According to r2SCAN+rVV10, U<sub>3</sub>K<sub>3</sub>GeS<sub>8</sub> [R-3m] has a saturation magnetic polarisation J<sub>s</sub> of 0.20 T and an electron spin polarisation at ε<sub>F</sub> of 100 %.